DFT results

bare Ru(0001), reaction Ru(tmm)(CO)3 → Ru(tmm)(CO)3* (between the inhibitors; Ru(tmm)(CO)3 = tricarbonyl(trimethylenemethane)ruthenium) at a full inhibitor layer of (dimethylamino)dimethyl(octyl)silane (bound by SiMe2(nOct)(NMe2) → SiC12H28N* + ½ H2; 1.9 per nm²), less one molecule per cell,, 1.57 nm² cell, gas at 10 Pa
functional: transition-state theory on rev-vdW-DF2//r2SCAN+rVV10
remark: not checked against measurements; from a constrained structure, not a true saddle; the reference layer relaxed to a lower form; the top may be a constrained point on the way into the layer; with estimated vibrations
base-10 logarithm of the unimolecular rate constant from the adsorbed state in s⁻¹ at 250 °C: 11.7

a-HfO$_2$ (6.7 OH/nm²), reaction O-H* + Hf(NMe2)4 → O-Hf(NMe2)3* + HNMe2 (Hf(NMe2)4 = tetrakis(dimethylamido)hafnium) at a full inhibitor layer of pinacolborane (bound by HBpin + H* → BC6H12O2* + H2; 3.3 per nm²), less one molecule per cell,, 1.19 nm² cell, gas at 10 Pa
functional: transition-state theory on rev-vdW-DF2//r2SCAN+rVV10
remark: not checked against measurements; a surface atom is drawn up, over an unknown barrier; an unconfirmed saddle; one patch of a glass that a learned potential made; with estimated vibrations
base-10 logarithm of the unimolecular rate constant from the adsorbed state in s⁻¹ at 250 °C: -18.1

a-SiO$_2$ (4.1 OH/nm²), reaction Mo(MeCp)(CO)2(NO) → Mo(MeCp)(CO)(NO)* + CO (Mo(MeCp)(CO)2(NO) = dicarbonyl(methylcyclopentadienyl)(nitrosyl)molybdenum) at a full inhibitor layer of acetic acid (bound by AcOH + OH* → C2H3O2* + H2O; 3.4 per nm²), less one molecule per cell,, 1.45 nm² cell, gas at 10 Pa
functional: transition-state theory on optB88-vdW//r2SCAN+rVV10
remark: not checked against measurements; an unconfirmed saddle; one patch of a glass that a learned potential made; the slab has a lower form; with estimated vibrations
base-10 logarithm of the unimolecular rate constant from the adsorbed state in s⁻¹ at 250 °C: -4.3

bare Cu(111), reaction [C4H9S]* + Si(OH)(OtBu)3 → OH* + [C4H9S]Si(OtBu)3 (Si(OH)(OtBu)3 = tris(tert-butoxy)(hydroxy)silane) at a full inhibitor layer of butanethiol (bound by BuSH → C4H9S* + ½ H2; 6.1 per nm²), less one molecule per cell,, 1.48 nm² cell, gas at 10 Pa
functional: transition-state theory on rev-vdW-DF2//r2SCAN+rVV10
remark: not checked against measurements; a surface atom is drawn up, over an unknown barrier; an inhibitor lifts off the surface, over an unknown barrier; from a constrained structure, not a true saddle; with estimated vibrations
base-10 logarithm of the unimolecular rate constant from the adsorbed state in s⁻¹ at 250 °C: -21.2

clean tungsten (110) surface, reaction Ru(tmm)(CO)3 → C7H5O3Ru* + H* (by C-H scission; Ru(tmm)(CO)3 = tricarbonyl(trimethylenemethane)ruthenium) at a full inhibitor layer of aniline (bound by aniline → C6H6N* + ½ H2; 2.7 per nm²), 1.48 nm² cell, gas at 10 Pa
functional: transition-state theory on rev-vdW-DF2//r2SCAN+rVV10
remark: not checked against measurements; an unconfirmed saddle; with estimated vibrations
base-10 logarithm of the unimolecular rate constant from the adsorbed state in s⁻¹ at 250 °C: -2.6

bare TiN(100) surface, reaction Mo(CO)6 → Mo(CO)5* + CO* at a full inhibitor layer of octylphosphonic acid (bound by OctPO3H2 → PC8H18O3* + ½ H2; 5.0 per nm²), less one molecule per cell,, 1.78 nm² cell, gas at 10 Pa
functional: transition-state theory on rev-vdW-DF2//r2SCAN+rVV10
remark: not checked against measurements; a surface atom is drawn up, over an unknown barrier; from a constrained structure, not a true saddle; its electronic state is in doubt; with estimated vibrations
base-10 logarithm of the unimolecular rate constant from the adsorbed state in s⁻¹ at 250 °C: -58.4

(0001) surface of wurtzite CoO bearing 5.7 bridging OH groups per square nanometre, representing cobalt native oxide, reaction O-[C6H11]* + Hf(NMe2)4 → O-Hf(NMe2)3* + [C6H11]NMe2* (Hf(NMe2)4 = tetrakis(dimethylamido)hafnium) at a full inhibitor layer of 3-hexyne (bound by hexyne + H* → C6H11*; 2.8 per nm²), less one molecule per cell,, 1.40 nm² cell, gas at 10 Pa
functional: transition-state theory on rev-vdW-DF2//r2SCAN+rVV10
remark: not checked against measurements; an unconfirmed saddle; this method nearly closes the oxide's gap; with estimated vibrations
base-10 logarithm of the unimolecular rate constant from the adsorbed state in s⁻¹ at 250 °C: -7.7

a-Al$_2$O$_3$ (7.2 OH/nm²), reaction O-[C4H11Si]* + MoO2Cl2 → O-MoOCl2(O[C4H11Si])* at a full inhibitor layer of butylsilane (bound by SiH3(nBu) + H* → SiC4H11* + H2; 2.7 per nm²), less one molecule per cell,, 1.11 nm² cell, gas at 10 Pa
functional: transition-state theory on HSE06-D3(BJ)//r2SCAN+rVV10
remark: not checked against measurements; an unconfirmed saddle; one patch of a glass that a learned potential made; the slab has a lower form; the top may be a constrained point on the way into the layer; with estimated vibrations
base-10 logarithm of the unimolecular rate constant from the adsorbed state in s⁻¹ at 400 °C: 7.4